We ran DFT-PBEsol on HfCuSn in P6<sub>3</sub>mc and found that its electron-phonon resistivity at 300 K along the direction of highest conductivity is 16.59 μΩ-cm, its electrical resistivity anisotropy ratio (max/min) is 3.98, its phonon-limited electrical resistivity at 77 K from the Ziman formula is 6.26 μΩ-cm, its relative temperature coefficient of the electron-phonon resistivity, d(ln ρ)/dT, at 300 K is 0.35 % per K, its τ<sub>Drude</sub>(300 K) is 14.9 fs and its DFT-PBEsol intraband plasma frequency is 3.14 eV.